According to rev-vdW-DF2, one rhodium atom substituting for silicon in the uppermost plane of the silicon-terminated (112) face of tetragonal MoSi2 (rhodium relaxes away from the ideal site) has a height of Rh above the clean surface's top atoms of 0.04 Å, a displacement of Rh from the lattice site of 0.84 Å, a distance from Rh to the nearest Si of 2.33 Å, a distance from Rh to the nearest Mo of 2.60 Å, a Bader charge of Rh of -0.78 e and a largest displacement of a host atom of 0.84 Å.

At the rev-vdW-DF2 level, Rh substituting for one Al atom at a depth of 2.1 Å in Al/Ni-terminated NiAl(110) shows a height of Rh above the clean surface's top atoms of -2.13 Å, a displacement of Rh from the lattice site of 0.01 Å, a distance from Rh to the nearest Ni of 2.52 Å, a distance from Rh to the nearest Al of 2.76 Å, a Bader charge of Rh of -0.82 e and a largest displacement of a host atom of 0.16 Å.

According to rev-vdW-DF2, substitutional Rh at a top-layer Si site of the Si-terminated C54-TiSi2(111) surface (a < b < c setting) (remark: the clean surface is partly reconstructed) has a height of Rh above the clean surface's top atoms of -0.13 Å, a displacement of Rh from the lattice site of 0.22 Å, a distance from Rh to the nearest Si of 2.28 Å, a distance from Rh to the nearest Ti of 2.55 Å, a Bader charge of Rh of -1.17 e and a largest displacement of a host atom of 0.25 Å.